First-principles data

At the GGA-PBE level, a (11-20)-oriented surface of NiSeTe [No. 156] (3.7 Å film) shows a VBM depth below vacuum of 4.3 eV.

At the r2SCAN0 level, an atomically thin sheet of MoO6W [No. 31] (2 layers) shows a VBM depth below vacuum of 10.6 eV.

According to GGA-PBEsol, a (110)-oriented surface of chalcopyrite silver aluminum selenide [No. 122] (4.2 Å film) has a VBM depth below vacuum of 6.1 eV.

According to HSE, a neutral S vacancy in a sheet of Ga2SeS (36-atom cell) (remark: doubtful: the k-mesh, or the interpolation on it, may be too coarse) has a VBM depth below vacuum of 5.9 eV.

At the GGA-PBE level, a thin film exposing the (11-20) face of InN (indium nitride) (about 7 Å thick, with Ga for the outermost In) shows a VBM depth below vacuum of 5.7 eV.

At the r²SCAN level, a (11-20)-oriented surface of Hg2MgSTe2 [No. 156] (4.5 Å film) shows a VBM depth below vacuum of 5.7 eV.

At the GGA-PBE level, a (110)-oriented surface of B3 magnesium selenide (10.5 Å film) shows a VBM depth below vacuum of 6.1 eV.

At the GGA-PBE level, the (11-20) surface of SnGeSTe [R3m] (8.2 Å film) shows a VBM depth below vacuum of 4.6 eV.

At the LDA level, the (110) surface of NaLiSe [F-43m] (18.4 Å film) (remark: doubtful: the cells may differ in a second way, such as a distortion that only some of them made, so their differences needn't come from the stated change) shows a VBM depth below vacuum of 4.5 eV.

According to r2SCAN+D3(BJ), an atomically thin sheet of ClGaTe [No. 58] (1 layer) has a VBM depth below vacuum of 6.8 eV.

According to HSE, an atomically thin sheet of AsBrSb4Te4 [No. 8] (1 layer) (remark: doubtful) has a VBM depth below vacuum of 5.6 eV.

At the r2SCAN+rVV10 level, a (10-10)-oriented surface of AlCu2InO4 [No. 164] (5.3 Å film) shows a VBM depth below vacuum of 5.0 eV.

According to HSE06@PBE, an atomically thin sheet of BiSbSe2Te has a VBM depth below vacuum of 5.8 eV.

According to HSE06@PBE, an atomically thin sheet of MoS2Se2W [No. 6] (1 layer) (remark: doubtful) has a VBM depth below vacuum of 6.0 eV.

At the LDA level, an atomically thin sheet of MoSTe3W [No. 26] (1 layer) (remark: doubtful) shows a VBM depth below vacuum of 4.9 eV.

According to r²SCAN, a thin film exposing the (100) face of ZrTiO4 (zirconium titanate) (about 10 Å thick) has a VBM depth below vacuum of 6.6 eV.